First-principles data

Compound & Symmetry & System & Functional & Remark & Result \\
\hline
CuIn3 & P4/mmm & - & GGA-PBE & without LO-TO splitting & highest optical phonon frequency at Γ 120 cm⁻¹ \\
ordered Sn0.25Ge0.25Si0.5O2 & P1 & +1.2% equibiaxial strain in (001) & PW91 & - & harmonic average of the effective mass of holes over crystal directions 3.133 m0 \\